{"compound": "barium tantalum fluoride (BaTa₂F₁₂)", "space_group": "P1", "method": "r²SCAN", "largest longitudinal piezoelectric stress constant [C m⁻²]": 0.47, "maximum longitudinal piezoelectric voltage coefficient g33* [mV m/N]": 400, "highest electromechanical coupling constant K² (thickness mode) [%]": 5.6, "largest squared electromechanical coupling factor for thickness-shear vibration [%]": 10.1, "maximum effective transverse piezoelectric coefficient e31,f [C m⁻²]": 0.40, "max. energy harvesting FoM [GPa]": 3.0}
{"compound": "potassium tin antimonide (KSnSb)", "space_group": "P6₃mc", "method": "r2SCAN+rVV10 and r2SCAN", "largest longitudinal piezoelectric stress constant [C m⁻²]": 0.10, "effective d33 along the optimum direction [pC/N]": 4.5, "largest shear piezoelectric strain coefficient [pC/N]": 6.9, "hydrostatic charge coefficient dh (absolute value) [pC/N]": 2.2, "maximum longitudinal piezoelectric voltage coefficient g33* [mV m/N]": 54.3, "highest electromechanical coupling constant K² (thickness mode) [%]": 0.2}
{"compound": "gallium vanadium oxide (GaVO₄)", "space_group": "Pnc2", "method": "r²SCAN", "largest longitudinal piezoelectric stress constant [C m⁻²]": 3.92, "effective d33 along the optimum direction [pC/N]": 75.2, "largest shear piezoelectric strain coefficient [pC/N]": 194, "hydrostatic charge coefficient dh (absolute value) [pC/N]": 5.0, "maximum longitudinal piezoelectric voltage coefficient g33* [mV m/N]": 114, "highest electromechanical coupling constant K² (thickness mode) [%]": 21.3}
{"compound": "La₂MnO₂Se₂", "space_group": "Cmc2₁", "method": "r2SCAN and HSE06", "largest longitudinal piezoelectric stress constant [C m⁻²]": 0.61, "effective d33 along the optimum direction [pC/N]": 8.6, "largest shear piezoelectric strain coefficient [pC/N]": 10.7, "hydrostatic charge coefficient dh (absolute value) [pC/N]": 4.6, "maximum longitudinal piezoelectric voltage coefficient g33* [mV m/N]": 55.7, "highest electromechanical coupling constant K² (thickness mode) [%]": 2.5}
{"compound": "calcium hafnium oxide (CaHfO₃)", "space_group": "P4mm", "method": "r²SCAN", "largest longitudinal piezoelectric stress constant [C m⁻²]": 4.93, "hydrostatic charge coefficient dh (absolute value) [pC/N]": 10.3, "maximum longitudinal piezoelectric voltage coefficient g33* [mV m/N]": 158, "highest electromechanical coupling constant K² (thickness mode) [%]": 36.0, "largest squared electromechanical coupling factor for thickness-shear vibration [%]": 95.2}
{"compound": "barium copper zirconium sulfide (BaCu₂ZrS₄)", "space_group": "I222", "method": "r²SCAN", "largest longitudinal piezoelectric stress constant [C m⁻²]": 0.08, "hydrostatic charge coefficient dh (absolute value) [pC/N]": 0.0, "highest electromechanical coupling constant K² (thickness mode) [%]": 0.2, "maximum effective transverse piezoelectric coefficient e31,f [C m⁻²]": 0.43, "max. energy harvesting FoM [GPa]": 1.5}
{"compound": "copper gallium tin selenide (CuGaSnSe₄)", "space_group": "I4̄", "method": "r2SCAN+rVV10 and r2SCAN", "largest longitudinal piezoelectric stress constant [C m⁻²]": 0.19, "effective d33 along the optimum direction [pC/N]": 3.0, "largest shear piezoelectric strain coefficient [pC/N]": 5.5, "hydrostatic charge coefficient dh (absolute value) [pC/N]": 0.0, "maximum longitudinal piezoelectric voltage coefficient g33* [mV m/N]": 29.1, "highest electromechanical coupling constant K² (thickness mode) [%]": 0.4}
{"compound": "ordered MgSe₀.₅S₀.₅", "space_group": "P3m1", "method": "r²SCAN", "largest longitudinal piezoelectric stress constant [C m⁻²]": 0.54, "effective d33 along the optimum direction [pC/N]": 11.4, "largest shear piezoelectric strain coefficient [pC/N]": 15.5, "hydrostatic charge coefficient dh (absolute value) [pC/N]": 1.1, "maximum longitudinal piezoelectric voltage coefficient g33* [mV m/N]": 162, "highest electromechanical coupling constant K² (thickness mode) [%]": 5.5}